Calculated properties

Crystal & Space group & Case & Theory & Remark & Result \\
\hline
HfMoPdTi & #99 & - & PET-OMat-S (machine-learned potential) & - & Hill-averaged shear modulus GH 49.63 GPa; E_VRH 134.4 GPa; c11 224.9 GPa; c12 136.1 GPa; c13 104.8 GPa; c33 240.8 GPa \\
Al4CuNi2Pt & #99 & - & HSE & doubtful & Hill-averaged shear modulus GH 64.48 GPa; Hill-averaged Poisson ratio 0.322 \\
AlMn4W & #216 & - & HSE & doubtful & Hill-averaged shear modulus GH 59.32 GPa; E_VRH 146.5 GPa; c11 165.8 GPa; c12 55.00 GPa; c44 62.09 GPa; largest single-site spin moment (m_max) 3.979 μ_B \\
HgNaPbSb & #216 & - & GGA-PBEsol & - & Hill-averaged shear modulus GH 10.11 GPa; E_VRH 27.86 GPa; c11 51.87 GPa; c12 31.41 GPa; c44 10.02 GPa; Hill-averaged Poisson ratio 0.379 \\
Co2TiZn3 & #65 & - & PET-OMat-S (machine-learned potential) & - & Hill-averaged shear modulus GH 45.48 GPa; E_VRH 121.4 GPa; Hill-averaged Poisson ratio 0.335; polycrystalline longitudinal sound velocity 4.912 km/s; polycrystalline transverse sound velocity 2.447 km/s; θD from the mean sound velocity 346.0 K \\
SrGeF6 (strontium hexafluorogermanate) & #225 & - & GGA-PBEsol & - & Hill-averaged shear modulus GH 20.10 GPa; E_VRH 53.72 GPa; c11 143.3 GPa; c12 10.30 GPa; c44 6.27 GPa \\
H2KO3PTe & #8 & - & GGA-PBEsol & - & Hill-averaged shear modulus GH 13.37 GPa; E_VRH 32.69 GPa; Hill-averaged Poisson ratio 0.223; polycrystalline longitudinal sound velocity 3.443 km/s; polycrystalline transverse sound velocity 2.056 km/s \\
InGa3N4 & Pmm2 & - & GGA-PBEsol & - & Hill-averaged shear modulus GH 88.58 GPa; E_VRH 226.7 GPa; Hill-averaged Poisson ratio 0.280; Vickers hardness (empirical model) 13.38 GPa; polycrystalline longitudinal sound velocity 6.720 km/s \\
Cl6CrRbV & #163 & - & PET-OMat-S (machine-learned potential) & - & Hill-averaged shear modulus GH 8.97 GPa; E_VRH 23.31 GPa; highest Γ-point phonon frequency of the simulation cell 315.6 1/cm; energy relative to the P312 ordering -0.086 meV atom⁻¹; Hill-averaged Poisson ratio 0.300; polycrystalline longitudinal sound velocity 3.490 km/s \\
ordered LiGaS1.5Te0.5 & #5 & - & GGA-PBEsol & - & Hill-averaged shear modulus GH 19.11 GPa; E_VRH 49.61 GPa; Hill-averaged Poisson ratio 0.298; polycrystalline longitudinal sound velocity 4.296 km/s; polycrystalline transverse sound velocity 2.305 km/s \\
Co3FePd3 & #160 & - & MACE-MPA-0 (machine-learned potential) & - & Hill-averaged shear modulus GH 75.57 GPa; E_VRH 197.4 GPa; c11 284.6 GPa; c12 119.3 GPa; c13 98.01 GPa; c33 328.7 GPa \\
Pd2Ta3 & #139 & - & PET-OMAD-S (machine-learned potential) & - & Hill-averaged shear modulus GH 58.19 GPa; E_VRH 159.1 GPa; c11 247.7 GPa; c12 212.3 GPa; c13 152.1 GPa; c33 269.2 GPa \\
GeMg2Pb3Sn2Te8 & #12 & - & PET-MAD-S 1.6 (machine-learned potential) & - & Hill-averaged shear modulus GH 23.45 GPa; E_VRH 59.32 GPa; Hill-averaged Poisson ratio 0.265; polycrystalline longitudinal sound velocity 3.331 km/s; polycrystalline transverse sound velocity 1.883 km/s; θD from the mean sound velocity 197.6 K \\
MgP4O8 & P-1 & - & MACE-MPA-0 (machine-learned potential) & - & Hill-averaged shear modulus GH 17.86 GPa; E_VRH 43.66 GPa; Hill-averaged Poisson ratio 0.223; polycrystalline longitudinal sound velocity 4.560 km/s; polycrystalline transverse sound velocity 2.724 km/s; θD from the mean sound velocity 366.7 K \\
BeCd6Se7 & #146 & - & PET-OMAD-S+D3(BJ) (machine-learned potential) & - & Hill-averaged shear modulus GH 17.33 GPa; E_VRH 47.32 GPa; c11 86.34 GPa; c12 46.30 GPa; c13 42.13 GPa; c33 94.02 GPa \\
SnZr2 & #194 & in the Ti2Sn lattice & r²SCAN & - & Hill-averaged shear modulus GH 101.3 GPa; E_VRH 265.4 GPa; c11 399.3 GPa; c12 204.4 GPa; c13 114.1 GPa; c33 430.7 GPa \\